First-principles data

Calculations on tetragonal CsF2 (#139) (+5.4% shear strain between [110] and [001]) with HISS yield a D(E) averaged from about 0.2 eV below to about 0.2 eV above E_F of 0.355 states/eV per atom, a ⟨v_F⟩ of 6.448 10⁵ m/s, a total energy per atom referenced to zero strain of 1.761 meV atom⁻¹ and a τ of 0.494 GPa.